Calculated properties

We ran r²SCAN+rVV10 on a neutral gallium vacancy in ordered GaSb0.75As0.25 (#215) (Ga-rich) and found that its unrelaxed formation energy is 2.79 eV.
When the Cr2NiS4(30-1) surface (#12) (top layer 2 S, then NiCr2, from the bulk band edges) is calculated with DFT (r2SCAN), the ionization potential is 5.7 eV.
We ran r²SCAN with HSE06 band edges on chromium replacing aluminum in Al2SrO4 (#4) (on the 2a site, fractional coordinates 0.22, 0.32, 0.71) and found that its transition level above valence band (0/-1) is 4.98 eV and its transition level below conduction band (0/-1) is 0.97 eV.
When the TaTiN(100) surface (#62) (top layer half a plane of TiN, then TiN) is calculated with DFT (r2SCAN), the work function is 2.7 eV.
We ran r²SCAN+rVV10 on RhGeTe4 (#12) and found that its exfoliation energy is 29.9 meV/Å², its exfoliation energy is 139 meV/atom, its exfoliation energy without relaxing the layer is 43.1 meV/Å², its exfoliation energy from a better stacking is 30.8 meV/Å² and its layer states at Fermi level is 0.25 per eV per atom.
When antisite aluminum on the phosphorus sublattice in Al2Ca3P4 (#15) (Wyckoff site 8f, x = 0.11, y = 0.33, z = 0.48, optimal growth conditions for forming this defect) is calculated with r²SCAN with HSE06 band edges (remark: further charges may be stable), the formation energy with Fermi level at valence band top (charge -2) is 4.86 eV.
When the Ti2Ba3S7(110) surface (#139) (top layer half a plane of S, then Ba3Ti2S3, from the bulk band edges) is calculated with DFT (r2SCAN), the ionization potential is 5.5 eV.
When Hf on Al's site next to a vacancy of N in wurtzite AlN (P63mc) is calculated with hybrid DFT (HSE06), the net spin moment (charge +3) is 1 μB, the net spin moment (charge +2) is 0 μB, the net spin moment (charge +1) is 1 μB, the net spin moment (charge 0) is 2 μB, the net spin moment (charge -1) is 1 μB and the net spin moment (charge -2) is 0 μB.
When the CoTaP(001) surface (#62) (top layer Co, then P) is calculated with DFT (r2SCAN), the work function is 4.2 eV.
We ran r²SCAN+rVV10 with HSE06 band edges on interstitial Er in PrErH2Cl4 (P-6m2) (in equilibrium with the phases into which the crystal would decompose) (remark: further charges may be stable) and found that its formation energy with Fermi level in mid gap is -0.23 eV.
When the Na3GeTe3(100) surface (#14) (top layer Na, then Te, from the bulk band edges) is calculated with r²SCAN+rVV10, the electron affinity is 2.8 eV.
We ran hybrid DFT (HSE06) on the AlCuTeSe(010) surface (#9) (top layer AlTeSe, then Cu, from the bulk band edges) and found that its electron affinity is 3.5 eV.
We ran hybrid DFT (HSE06) on the phosphorus–silicon complex (P_Ge–Si_Ge) in α-Ge and found that its binding energy (positive if they attract) (P_Ge(+1) + Si_Ge(0) → P_Ge–Si_Ge(+1)) is 0.01 eV.
We ran hybrid DFT (HSE06) on interstitial hydrogen in Sr6CaZrB6O18 (#148) and found that its transition level above valence band (+1/-1) is 3.78 eV and its transition level below conduction band (+1/-1) is 2.30 eV.
We ran DFT (r2SCAN) on the PbGaO4B(001) surface (#62) (top layer O, then Pb, B, 2 O, O and 2 Ga, from the bulk band edges) and found that its ionization potential is 7.6 eV.
When wurtzite CdSe (P63mc) is calculated with r²SCAN+rVV10 with HSE06 band edges, the p type limit above valence band is -0.22 eV and the n type limit below conduction band is -0.86 eV.